Calculated properties

rev-vdW-DF2 with HSE06 band edges predicts that a Mg interstitial defect (Mg$_{i}$) in Ge$_{4}$SeS$_{3}$ (space group P$\bar{1}$) (chemically ordered alloy, elemental reservoirs (Δμ$_{i}$ = 0 for all species)) (remark: a lower state may be missing; the guest may have taken a host atom's site; not checked against measurements) has a formation energy with the Fermi level at midgap of 0.08 eV and a lowest-formation-energy charge state at midgap of 0.00 e.

rev-vdW-DF2 with HSE06 band edges gives a Pt dopant on a Sb site (PtSb) in rhombohedral Sb$_{2}$Te$_{3}$ (each chemical potential set to the energy per atom of the pure element) (remark: an unsure finite-size correction; a lower state may be missing; not checked against measurements) a formation energy with the Fermi level at midgap of 0.34 eV and a lowest-formation-energy charge state at midgap of -1 e.

rev-vdW-DF2 with HSE06 band edges predicts that a Ni dopant on an As site (NiAs) in monoclinic As$_{2}$Te$_{3}$ (4i Wyckoff site, 6 Te neighbours, mean distance 2.88 Å, chemical potentials set to the elemental phases) (remark: not checked against measurements) has a formation energy with the Fermi level at midgap of 0.06 eV and a lowest-formation-energy charge state at midgap of 1 e.

r2SCAN with HSE06 band edges gives a Li interstitial defect (Li$_{i}$) in zinc-blende CdS (space group F$\bar{4}$3m) (each chemical potential set to the energy per atom of the pure element) (remark: a lower state may be missing; not checked against measurements) a formation energy with the Fermi level at midgap of -1.82 eV and a lowest-formation-energy charge state at midgap of 1 e.

HSE06 gives a Pd dopant on an In site (PdIn) in AlInP$_{2}$ (space group P$\bar{4}$m2) (each chemical potential set to the energy per atom of the pure element) (remark: a hybrid suits this metal reservoir poorly; not checked against measurements) a formation energy with the Fermi level at midgap of 1.58 eV, a lowest-formation-energy charge state at midgap of -1 e, a formation energy (charge +1, Fermi level at VBM) of 1.54 eV, a formation energy (charge 0, Fermi level at VBM) of 1.84 eV, a formation energy (charge -1, Fermi level at VBM) of 2.71 eV and a formation energy (charge -2, Fermi level at VBM) of 4.23 eV.

r2SCAN with HSE06 band edges predicts that a Mn interstitial defect (Mn$_{i}$) in hexagonal La$_{2}$O$_{3}$ (space group P$\bar{3}$m1) (each chemical potential set to the energy per atom of the pure element) (remark: a lower state may be missing; not checked against measurements) has a formation energy with the Fermi level at midgap of 1.73 eV and a lowest-formation-energy charge state at midgap of 2 e.

r2SCAN with HSE06 band edges predicts that a Pt dopant on a B site (PtB) in Al$_{7}$BN$_{8}$ (space group Cm) (chemically ordered alloy, elemental reservoirs (Δμ$_{i}$ = 0 for all species)) (remark: not converged with the cell's size; not checked against measurements) has a formation energy with the Fermi level at midgap of 4.44 eV and a lowest-formation-energy charge state at midgap of -1 e.

rev-vdW-DF2 with HSE06 band edges predicts that a P dopant on a Se site (PSe) in Zn$_{7}$MgSe$_{8}$ (space group F$\bar{4}$3m) (ordered-alloy host, Wyckoff position 16e, coordinated by 3 Zn and 1 Mg (mean bond length 2.47 Å), elemental reservoirs) (remark: not checked against measurements) has a formation energy with the Fermi level at midgap of 1.74 eV and a lowest-formation-energy charge state at midgap of -1 e.

rev-vdW-DF2 with HSE06 band edges predicts that an Y dopant on a Zn site (YZn) in Zn$_{3}$MgSe$_{4}$ (space group P$\bar{4}$3m) (chemically ordered alloy, elemental reservoirs (Δμ$_{i}$ = 0 for all species)) (remark: not checked against measurements) has a formation energy with the Fermi level at midgap of -1.77 eV and a lowest-formation-energy charge state at midgap of 1 e.

rev-vdW-DF2 with HSE06 band edges predicts that Pt on Sr's site in cubic SrTiO3 (space group Pm-3m) (with the pure elements as reservoirs) (remark: not checked against measurements) has a formation energy with the Fermi level at midgap of 8.01 eV and a lowest-formation-energy charge state at midgap of 0.00 e.

rev-vdW-DF2 with HSE06 band edges predicts that an Ag interstitial defect (Ag$_{i}$) in orthorhombic Sb$_{2}$Se$_{3}$ (each chemical potential set to the energy per atom of the pure element) (remark: a lower state may be missing; not checked against measurements) has a formation energy with the Fermi level at midgap of 0.56 eV and a lowest-formation-energy charge state at midgap of 1 e.

HSE06 predicts that a C dopant on an In site (CIn) in Al$_{3}$InP$_{4}$ (space group P$\bar{4}$3m) (chemically ordered alloy, elemental reservoirs (Δμ$_{i}$ = 0 for all species)) (remark: not checked against measurements) has a formation energy with the Fermi level at midgap of 4.37 eV, a lowest-formation-energy charge state at midgap of 1 e, a formation energy (charge +1, Fermi level at VBM) of 3.17 eV, a formation energy (charge 0, Fermi level at VBM) of 4.88 eV and a formation energy (charge -1, Fermi level at VBM) of 6.61 eV.

r2SCAN with HSE06 band edges predicts that an In dopant on a Ti site (InTi) in rhombohedral TiBaO$_{3}$ (space group R3m) (each chemical potential set to the energy per atom of the pure element) (remark: not checked against measurements) has a formation energy with the Fermi level at midgap of 5.46 eV and a lowest-formation-energy charge state at midgap of -1 e.

r2SCAN with HSE06 band edges predicts that a Gd dopant on a Mg site (GdMg) in ZnMgO$_{2}$ (space group Pmc2$_{1}$) (chemically ordered alloy, elemental reservoirs (Δμ$_{i}$ = 0 for all species)) (remark: the guest's 4f shell is frozen; not checked against measurements) has a formation energy with the Fermi level at midgap of -2.01 eV and a lowest-formation-energy charge state at midgap of 1 e.

r2SCAN+rVV10 with HSE06 band edges gives a Sc dopant on a Mo site (ScMo) in 2H-MoTe$_{2}$ (each chemical potential set to the energy per atom of the pure element) (remark: not checked against measurements) a formation energy with the Fermi level at midgap of -0.92 eV and a lowest-formation-energy charge state at midgap of -1 e.

HSE06 predicts that a Fe interstitial defect (Fe$_{i}$) in wurtzite BeO (space group P6$_{3}$mc) (each chemical potential set to the energy per atom of the pure element) (remark: a lower state may be missing; a hybrid suits this metal reservoir poorly; not checked against measurements) has a formation energy with the Fermi level at midgap of 8.38 eV, a lowest-formation-energy charge state at midgap of 1 e, a formation energy (charge +1, Fermi level at VBM) of 3.60 eV and a formation energy (charge -4, Fermi level at VBM) of 44.33 eV.